{"formula": "Al4 Mn1 Sc1", "sg": "I4/mmm, #139", "xc": "DFT (r2SCAN)", "remark": "the magnetic order is undecided", "total magnetic moment per atom [μ_B/atom]": 0.51}
{"formula": "As1 Ge2 Pd8", "sg": "R-3c, #167", "xc": "DFT (r2SCAN)", "heat of formation [eV per atom]": -0.41}
{"formula": "As1 Pt1 Sm1", "sg": "P63/mmc, #194", "xc": "DFT (r2SCAN)", "V/N [Å3/atom]": 21.0}
{"formula": "Cd4 S1 Se1 Te2", "sg": "I-4, #82", "case": "(001) facet", "xc": "r2SCAN+rVV10", "surface energy per unit area [J/m²]": 0.52}
{"formula": "bcc Cr", "case": "(110) facet", "xc": "DFT (r2SCAN)", "hydrogen adsorption energy calculated with the r²SCAN functional [eV]": -0.87, "nitrogen adsorption energy calculated with the r²SCAN functional [eV]": -1.63, "r²SCAN adsorption energy difference ΔE_H* − ΔE_N* [eV]": 0.75}
{"formula": "Heusler Ni2VGa", "case": "(110) facet, spin-paired calculation", "xc": "DFT (r2SCAN)", "work function Φ [eV]": 4.67}
{"formula": "Ce3 S2 Si1", "sg": "Immm, #71", "xc": "r2SCAN+rVV10", "mass density [g cm⁻³]": 5.53, "decomposition energy (negative if stable) [meV/atom]": 10, "E_coh [eV per atom]": 5.82}
{"formula": "Hf3 Nb1 O1", "sg": "Pm-3m, #221", "xc": "DFT (r2SCAN)", "V/N [Å3/atom]": 17.5}